First-principles data

r2SCAN on HSE06 geometries run on monoclinic ZrO2 [P21/c], Al on Zr's site next to Al on Zr's site, charge -1, spin 1/2, about C1 symmetry, nucleus: Zr with 7 O at 2.09 to 2.25 Å, 3.42 Å from the atom with the most spin (remark: this charge is never the stable one; the sign means little, as η is near 1) finished: ⁹¹Zr nuclear quadrupole coupling constant (NQCC) = 24.1 MHz